Calculated properties

Compound & Case & Method & Remark & Result \\
\hline
GaAs (F-43m) with Te replacing 3.12% of the As atoms (6.9×10²⁰ cm⁻³) & regularly spaced neutral dopants, constrained to the pristine r2SCAN cell, no SO coupling & HSE06 on r²SCAN geometries & not checked against measurements; the sampled k-points may miss some valleys & EF − E_CBM of the pure host at equal electron concentration with a homogeneous compensating background charge 0.732 eV \\
Sb-doped 4H-SiC (P6₃mc, 1.0×10²¹ cm⁻³, 2.08% of Si sites substituted) & neutral dopant in a periodic supercell, hexagonal site with 4 C neighbors, undoped r2SCAN lattice parameters, 3m site symmetry, without SOC & TASK on r²SCAN geometries & not checked against measurements; another form is close in energy, and other methods may prefer it & Fermi level relative to the conduction band minimum in the rigid-band model of the undoped host with the same number of electrons 0.380 eV; density of states at EF with the host bands unperturbed and EF shifted to give the same electron concentration 6.1e+21 per eV per cm³ \\
cubic SiC (3C, F-43m) doped with 4.5×10²⁰ cm⁻³ As (0.926% of the C sites) & regularly spaced neutral dopants, constrained to the pristine r2SCAN cell, no SO coupling & LAK on r²SCAN geometries & not checked against measurements & Fermi level relative to the conduction band minimum in the rigid-band model of the undoped host with the same number of electrons 0.295 eV; density of states at EF with the host bands unperturbed and EF shifted to give the same electron concentration 2.4e+21 per eV per cm³ \\
Ga-doped ZnO (P63mc, 2.78% of Zn sites substituted, 1.2×10²¹ cm⁻³) & regularly spaced neutral dopants, constrained to the pristine r2SCAN cell, no SO coupling & TASK on r²SCAN geometries & not checked against measurements & Fermi level relative to the conduction band minimum in the rigid-band model of the undoped host with the same number of electrons 1.139 eV; density of states at EF with the host bands unperturbed and EF shifted to give the same electron concentration 2e+21 per eV per cm³ \\
4H-SiC (P63mc) with N on 1.56% of the C sites (7.6×10²⁰ cm⁻³) & periodic array of neutral dopants, site beside 4 Si (quasi-cubic), at the undoped r2SCAN lattice, site symmetry 3m, no spin-orbit coupling & HSE06 on r²SCAN geometries & not checked against measurements; another form is close in energy, and other methods may prefer it; the Fermi level is uncertain & Fermi energy EF above the conduction-band minimum (CBM) 0.290 eV \\
Zr-doped InGaZnO4 (R3m, 25% of In sites substituted, 3.1×10²¹ cm⁻³) & Ga and Zn on separate crystal planes, periodically arranged neutral dopants, cell fixed to the undoped r2SCAN one, spin-orbit interaction omitted & r2SCAN & not checked against measurements & EF − E_CBM of the pure host at equal electron concentration with a homogeneous compensating background charge 1.997 eV \\
Sn-doped InGaZnO4 (R3m, 25% of Ga sites substituted, 3.1×10²¹ cm⁻³) & Ga and Zn on separate crystal planes, periodically arranged neutral dopants, cell fixed to the undoped r2SCAN one, spin-orbit interaction omitted & HSE06 on r²SCAN geometries & not checked against measurements & EF − E_CBM of the pure host at equal electron concentration with a homogeneous compensating background charge 2.116 eV \\
Nb-doped InGaZnO4 (R3m, 11.1% of Zn sites substituted, 1.4×10²¹ cm⁻³) & Ga and Zn on separate crystal planes, periodically arranged neutral dopants, cell fixed to the undoped r2SCAN one, spin-orbit interaction omitted & TASK on r²SCAN geometries & not checked against measurements & Fermi level relative to the conduction band minimum in the rigid-band model of the undoped host with the same number of electrons 1.249 eV; density of states at EF with the host bands unperturbed and EF shifted to give the same electron concentration 2.1e+21 per eV per cm³ \\
InP (F-43m) with S on 1.56% of the P sites (3.1×10²⁰ cm⁻³) & periodic array of neutral dopants, at the undoped r2SCAN+rVV10 lattice, no spin-orbit coupling & r2SCAN & not checked against measurements; the Fermi level is uncertain; the sampled k-points may miss some valleys & Fermi energy EF above the conduction-band minimum (CBM) 0.847 eV \\
Sb-doped ZnO (P63mc, 2.78% of Zn sites substituted, 1.2×10²¹ cm⁻³) & without spin-orbit coupling, r2SCAN cell size and shape kept as before doping, periodically spaced neutral dopants, local point group 3m & HSE06 on r²SCAN geometries & not checked against measurements; another form is close in energy, and other methods may prefer it & EF − E_CBM of the pure host at equal electron concentration with a homogeneous compensating background charge 1.214 eV \\
β-Ga2O3 (C2/m) with F on 2.78% of the O sites (1.6×10²¹ cm⁻³) & periodic array of neutral dopants, site beside 3 Ga (1 of them tetrahedral), at the undoped r2SCAN lattice, site symmetry m, no spin-orbit coupling & r2SCAN & not checked against measurements; another form is close in energy, and other methods may prefer it & Fermi energy EF above the conduction-band minimum (CBM) 1.345 eV \\
4H polytype of SiC (P6₃mc) in which arsenic occupies 1.56% of the carbon sites (7.6×10²⁰ dopants per cm³) & neutral dopant in a periodic supercell, hexagonal site with 4 Si neighbors, undoped r2SCAN lattice parameters, 3m site symmetry, without SOC & r2SCAN & not checked against measurements; another form is close in energy, and other methods may prefer it & EF − E_CBM of the pure host at equal electron concentration with a homogeneous compensating background charge 0.290 eV \\
Zr-doped InGaZnO4 (R3m, 25% of Zn sites substituted, 3.1×10²¹ cm⁻³) & Ga and Zn on separate crystal planes, periodically arranged neutral dopants, cell fixed to the undoped r2SCAN one, spin-orbit interaction omitted & LAK on r²SCAN geometries & not checked against measurements; the Fermi level is uncertain & Fermi energy EF above the conduction-band minimum (CBM) 2.463 eV \\
Si3Ge (space group P-4m2) in which Te replaces 2.08% of the Ge atoms (2.5×10²⁰ cm⁻³) & ordered alloy, periodic dopants in charge state q = 0, undoped lattice parameters from r2SCAN, w/o SOC & r2SCAN & not checked against measurements; the sampled k-points may miss some valleys & EF − E_CBM of the pure host at equal electron concentration with a homogeneous compensating background charge 0.335 eV \\
SnO2 (tetragonal, P42/mnm) with 3.12% Sb occupancy of the Sn site (8.6×10²⁰ cm⁻³) & regularly spaced neutral dopants, constrained to the pristine r2SCAN cell, no SO coupling & LAK on r²SCAN geometries & not checked against measurements & EF − E_CBM of the pure host at equal electron concentration with a homogeneous compensating background charge 1.076 eV \\
GaN (P63mc) with Si on 2.78% of the Ga sites (1.2×10²¹ cm⁻³) & periodic array of neutral dopants, at the undoped r2SCAN lattice, no spin-orbit coupling & HSE06 on r²SCAN geometries & not checked against measurements & Fermi level relative to the conduction band minimum in the rigid-band model of the undoped host with the same number of electrons 1.329 eV; density of states at EF with the host bands unperturbed and EF shifted to give the same electron concentration 2e+21 per eV per cm³ \\
SiGe (F-43m) with P replacing 0.926% of the Ge atoms (2.2×10²⁰ cm⁻³) & ordered alloy, periodic dopants in charge state q = 0, undoped lattice parameters from r2SCAN, w/o SOC & LAK on r²SCAN geometries & not checked against measurements & Fermi level relative to the conduction band minimum in the rigid-band model of the undoped host with the same number of electrons 0.103 eV; density of states at EF with the host bands unperturbed and EF shifted to give the same electron concentration 3.3e+21 per eV per cm³ \\
InP (F-43m) with Se on 3.7% of the P sites (7.3×10²⁰ cm⁻³) & periodic array of neutral dopants, at the undoped r2SCAN+rVV10 lattice, no spin-orbit coupling & LAK on r²SCAN geometries & not checked against measurements & Fermi level relative to the conduction band minimum in the rigid-band model of the undoped host with the same number of electrons 0.840 eV; density of states at EF with the host bands unperturbed and EF shifted to give the same electron concentration 5.9e+21 per eV per cm³ \\
β-Ga2O3 (C2/m) with Ce on 8.33% of the Ga sites (3.2×10²¹ cm⁻³) & periodic array of neutral dopants, site beside 6 O, at the undoped r2SCAN lattice, no spin-orbit coupling & LAK on r²SCAN geometries & not checked against measurements; dopant states pin the Fermi level, so the carrier count is an estimate & Fermi level relative to the conduction band minimum in the rigid-band model of the undoped host with the same number of electrons 0.482 eV; density of states at EF with the host bands unperturbed and EF shifted to give the same electron concentration 8.8e+20 per eV per cm³ \\
Si3Ge (P-4m2) with As on 12.5% of the Ge sites (1.5×10²¹ cm⁻³) & ordered alloy, periodic array of neutral dopants, at the undoped r2SCAN lattice, no spin-orbit coupling & LAK on r²SCAN geometries & not checked against measurements & Fermi level relative to the conduction band minimum in the rigid-band model of the undoped host with the same number of electrons 0.499 eV; density of states at EF with the host bands unperturbed and EF shifted to give the same electron concentration 7.3e+21 per eV per cm³ \\
InAs (F-43m) with Si on 3.7% of the In sites (6.6×10²⁰ cm⁻³) & periodic array of neutral dopants, at the undoped r2SCAN+rVV10 lattice, no spin-orbit coupling & HSE06 on r²SCAN geometries & not checked against measurements & Fermi level relative to the conduction band minimum in the rigid-band model of the undoped host with the same number of electrons 1.391 eV; density of states at EF with the host bands unperturbed and EF shifted to give the same electron concentration 3.3e+21 per eV per cm³ \\
Bi-substituted 3C-SiC (F-43m) at a doping level of 1.5×10²¹ atoms/cm³ (3.12% of Si lattice positions) & regularly spaced neutral dopants, constrained to the pristine r2SCAN cell, no SO coupling & TASK on r²SCAN geometries & not checked against measurements & Fermi energy EF above the conduction-band minimum (CBM) 0.664 eV \\
Si-doped GaN (P63mc, 6.25% of Ga sites substituted, 2.7×10²¹ cm⁻³) & regularly spaced neutral dopants, constrained to the pristine r2SCAN cell, no SO coupling & HSE06 on r²SCAN geometries & not checked against measurements; the Fermi level is uncertain & Fermi energy EF above the conduction-band minimum (CBM) 1.918 eV \\
InGaZnO4 (R3m) with Ti on 25% of the Zn sites (3.1×10²¹ cm⁻³) & crystal with Ga and Zn in separate layers, periodic array of neutral dopants, at the undoped r2SCAN lattice, no spin-orbit coupling & LAK on r²SCAN geometries & not checked against measurements; dopant states pin the Fermi level, so the carrier count is an estimate & Fermi level relative to the conduction band minimum in the rigid-band model of the undoped host with the same number of electrons 1.758 eV; density of states at EF with the host bands unperturbed and EF shifted to give the same electron concentration 2.9e+21 per eV per cm³ \\